According to r2SCAN+DMFT at 600 K with a fixed double counting, paramagnetic, cubic FeGa4 (Im-3m) (double counting: fixed, kelvin: 600) has a paramagnet's gap by DMFT of 0.0 eV and a mass enhancement by DMFT of 1.23.